First-principles data

Within RPBE//rev-vdW-DF2, CO₂(ads) on O-precovered Ru(0001) with an O areal density of 5.9 × 10^14 cm⁻² (slab area 1.02 × 10⁻¹⁴ cm² per cell) (remark: the same calculation in rev-vdW-DF2 missed its lab check on clean surfaces) is found to have an adsorption energy (negative if bound) of 0.16 eV.
An O atom (neighbours Ga at 1.86 Å (which has 3 O), In at 2.10 Å (6 O), In at 2.25 Å (6 O); 2.81 Å from the defect) at interstitial H (charge -1; as H on metal; nearest metals Ga at 1.6 Å, Zn at 2.9 Å, Ga at 3.2 Å, In at 3.2 Å and Ga at 3.3 Å) in InGaZnO₄ (amorphous) was studied in r²SCAN (remark: such values missed their lab check; a learned potential made the glass; usually not the lowest form at this charge), where its quadrupole coupling C_Q of ¹⁷O equals 5.26 MHz and its field-gradient asymmetry η equals 0.32.
Within r²SCAN, a gallium-site vacancy in monoclinic Ga₂O₃ (Ga site with O coordination number 4 and average bond distance 1.84 Å, supercell moment 2 μB for charge +1, 1 μB for charge 0) (remark: the same atoms are lower as another defect; one charge is never the lowest (negative U); the spin is unsure; this method missed its lab check) is found to have a transition level above valence band (+1/0) of 0.85 eV and a transition level below conduction band (+1/0) of 2.18 eV.
Within DD-PBE0, interstitial O in amorphous In-Ga oxide (In:Ga = 1:1) (at a site where it rests at charge 0 as a peroxide ion, with O bonded to Ga at 1.90 Å, In at 2.43 Å, and O bonded to In at 2.12 Å, In at 2.14 Å, Fermi level at the conduction band minimum, against ½O2) (remark: a learned potential made the glass; not checked against measurements, and a related check on crystals missed; a single hole may be bound too weakly; one site in one model) is found to have a formation energy (charge -1) of 0.33 eV.
SiMe2Cl2 adsorbed on bare cubic TaN(100), distorted (adsorbed as the whole molecule, 0.65 per square nanometre) was studied in r2SCAN+rVV10 (remark: partly dissociated, with a bond stretched by over 18%; the thin slab distorts; the surface is metastable, as it has a lower form; at best metastable, as a reacted form is lower in r2SCAN+rVV10), where its shortest bond from adsorbate Cl to surface Ta equals 2.55 Å, its shortest bond from adsorbate Si to surface N equals 1.76 Å, its largest change in Si-Cl bond length on adsorption equals 0.371 Å and its largest change in Si-C bond length on adsorption equals 0.017 Å.
wurtzite AlN co-doped with Mg (16.7% of cation sites) and Si (16.7% of cation sites) ((0001) film, equibiaxial strain -3%, one SQS realization, cell contents Al₃₂Mg₈Si₈N₄₈) was studied in r2SCAN+rVV10 (remark: this method missed its lab check), where its electromechanical coupling kt² equals 2.5 %.
Within r2SCAN on HSE06 geometries, N on O's site next to interstitial Cu in alpha-quartz SiO2 (P3221) (charge +1, spin 1/2, about C1 symmetry, nucleus: O with 2 Si at 1.63 to 1.67 Å and 1 Cu at 2.31 Å, 2.31 Å from the atom with the most spin) (remark: in a test radical the isotropic part was over 25% off the all-electron value) is found to have an isotropic ¹⁷O hyperfine coupling a of -28.9 MHz and an axial ¹⁷O hyperfine coupling b (A∥ = a + 2b) of -8.13 MHz.
Within RPBE//r2SCAN+rVV10, a neutral Mg atom on In's site in clean InP(001)-2×4 with mixed dimers (2.77 nm² cell) (remark: r2SCAN+rVV10 missed its lab check) is found to have a segregation energy from the sixth atomic layer to the top atomic layer (negative if favourable) of 0.29 eV, a segregation energy from the sixth atomic layer to the second atomic layer (a fourfold site next to one cation) (negative if favourable) of -0.06 eV, a segregation energy from the sixth atomic layer to the second atomic layer (a fourfold site next to two cations) (negative if favourable) of 0.13 eV, a segregation energy from the sixth atomic layer to the second atomic layer (a threefold site next to one cation) (negative if favourable) of -0.06 eV and a segregation energy from the sixth atomic layer to the fourth atomic layer (negative if favourable) of -0.18 eV.
the gas-phase reaction MoCl5 + cyclo[OSiH2OSiH2OSiH2OSiH2] → Mo(OSiH2OSiH2OSiH2OSiH2Cl)Cl4 (second reactant: a molecular model of a siloxane ring of four Si; surface modeled: silica) was studied in ωB97X-D3(BJ), where its reaction entropy at 298 K and 1 bar equals -175.4 J/(mol K) and its zero-point contribution to the reaction enthalpy equals 2.4 kJ/mol.
Within r²SCAN, the Mg-O pair (Mg on Al's site and interstitial O) in Al (Fm3̄m) (108-site supercell, pair separation 1.96 Å, 3 common host neighbors, O coordinated by 3 Al) is found to have a shortest O-Al distance of 1.84 Å.
A gold substitutional neighboring an oxygen interstitial defect in diamond cubic Si (charge 0, spin 1/2, about Cs symmetry, nucleus: Si with 3 Si at 2.33 to 2.36 Å and 1 Au at 2.42 Å, with the most spin, mean of 2 alike) was studied in PBEsol on HSE06 geometries, where its net spin on the atom (in its Voronoi cell) equals 0.143 electrons.
Within RPBE + transition-state theory with a kT/h prefactor, an O vacancy near the interface of orthorhombic Hf₀.₅Zr₀.₅O₂(100) on amorphous SiO₂ (1.8 Å into the amorphous SiO2 from interface 1, total charge 0, reaction: Si-Si + H2 → Si-H + H-Si) (remark: one path at one site in one model; not checked against measurements) is found to have a log10 of the zero-point-corrected forward rate per second (at 125 °C) of -18.3 and a log10 of the zero-point-corrected forward rate per second (at 400 °C) of -5.3.
the (101̄0) 180° domain wall in wurtzite Al₀.₉₂₆Sc₀.₀₃₇Y₀.₀₃₇N (inversion domain boundary of zigzag IDB* type, one randomly generated alloy arrangement with 216 sites) was studied in r2SCAN+rVV10, where its lattice constant a (of a single domain) equals 3.146 Å and its lattice constant c (of a single domain) equals 5.010 Å.
breakdown of CHC(O)CHCO already adsorbed on cobalt (0001) into OCCHCO* and CH* was studied in optB88-vdW//rev-vdW-DF2 (remark: the same calculation in rev-vdW-DF2 missed its lab check), where its activation barrier from the adsorbed reactant equals 0.37 eV.
Within r2SCAN+rVV10, ZrO₂:Gd (Pca2₁, 6.25% cation-site substitution, 1.56% of O sites vacant for charge balance) (biaxially strained (+1%) (001) film, one Zr₃₀Gd₂O₆₃ special quasi-random supercell, monodomain state, direction 1 the long axis and direction 3 the polar axis, with P measured from fluorite) (remark: not checked against measurements) is found to have an elastic constant C44 of 75 GPa, an elastic constant C55 of 71 GPa and an elastic constant C66 of 101 GPa.
Within HSE06 on r2SCAN geometries, an In atom (bonded to 5 O; 3.97 Å from the defect) at an O vacancy holding two H (charge +2; as one H on metal and a hydroxyl; the missing O was bonded to 2 Ga and 1 Zn; nearest metals Ga at 1.8 Å, Ga at 1.9 Å, Zn at 2.1 Å, Ga at 2.5 Å and Ga at 3.7 Å) in amorphous phase of In-Ga-Zn-O with 2:1:1 cation stoichiometry (remark: such values missed their lab check, which had only other elements; a learned potential made the glass) is found to have a quadrupole coupling C_Q of ¹¹⁵In of 252 MHz.